{"formula": "CaPt3Cu2", "sg": "P6/mmm, No. 191", "xc": "AM05", "remark": "doubtful", "density of states within about 0.2 eV of the Fermi energy [states/eV per atom]": 0.544}
{"formula": "Li2HfZn3", "sg": "P4/mmm, No. 123", "xc": "DFT-PBEsol", "density of states within about 0.2 eV of the Fermi energy [states/eV per atom]": 0.502}
{"formula": "ZrNbMo4", "sg": "P-3m1, No. 164", "xc": "DFT-r2SCAN", "density of states within about 0.2 eV of the Fermi energy [states/eV per atom]": 0.659}
{"formula": "Ca2MnO3", "sg": "Immm, No. 71", "xc": "DFT (LDA)", "density of states within about 0.2 eV of the Fermi energy [states/eV per atom]": 0.184, "spin polarisation of the electronic states near the Fermi level [%]": -16.31, "maximum local spin moment [μ_B]": 2.909}
{"formula": "Mo3Rh2Co", "sg": "P-6m2", "case": "at 2 GPa", "xc": "DFT (LDA)", "density of states within about 0.2 eV of the Fermi energy [states/eV per atom]": 0.999, "spin polarisation of the electronic states near the Fermi level [%]": -5.61, "maximum local spin moment [μ_B]": 0.376}
{"formula": "Cd2PtAg", "sg": "P4/mmm, No. 123", "case": "in the Mg2PtAg lattice", "xc": "HISS+SOC", "density of states within about 0.2 eV of the Fermi energy [states/eV per atom]": 0.244, "Fermi velocity averaged over the Fermi surface [10⁵ m/s]": 11.83}
{"formula": "Mo2IrRh", "sg": "P4/mmm, No. 123", "case": "+2.4% biaxial strain parallel to (001)", "xc": "AM05", "density of states within about 0.2 eV of the Fermi energy [states/eV per atom]": 0.520, "Fermi velocity averaged over the Fermi surface [10⁵ m/s]": 6.786, "ΔE vs. the undeformed cell [meV per atom]": 26.62, "average in-plane stress (σ_xx + σ_yy)/2 (tensile > 0) [GPa]": 12.55}
{"formula": "VCr3", "sg": "Fm-3m, No. 225", "xc": "vdW-DF-cx", "density of states within about 0.2 eV of the Fermi energy [states/eV per atom]": 0.535, "Fermi velocity averaged over the Fermi surface [10⁵ m/s]": 5.235}
{"formula": "LaV2Si2C", "sg": "P4/mmm", "xc": "rVV10", "density of states within about 0.2 eV of the Fermi energy [states/eV per atom]": 0.650}
{"formula": "SrAg5Ga", "sg": "I-4m2, No. 119", "xc": "DFT-PBEsol", "density of states within about 0.2 eV of the Fermi energy [states/eV per atom]": 0.358, "isotropic shear modulus μ (Hill approximation) [GPa]": 20.58, "aggregate Young's modulus Y (VRH) [GPa]": 56.85, "C11 [GPa]": 100.3, "C12 [GPa]": 78.55, "C13 [GPa]": 53.62}
{"formula": "ZrNi2Si2", "sg": "I4/mmm, No. 139", "xc": "DFT-PBEsol", "density of states within about 0.2 eV of the Fermi energy [states/eV per atom]": 0.591, "ħω_p (directional average) [eV]": 5.247, "intraband plasma energy for polarisation parallel to the basal plane [eV]": 4.601, "bare c-axis plasma frequency ω_p,c [eV]": 6.344, "mean ρ_0 × λ over crystal directions [10⁻¹⁶ Ω m²]": 9.522, "ρλ perpendicular to the c-axis [10⁻¹⁶ Ω m²]": 11.47}
{"formula": "Ga3NPAs", "sg": "P3m1, No. 156", "xc": "DFT-HSE06", "density of states within about 0.2 eV of the Fermi energy [states/eV per atom]": 0.053}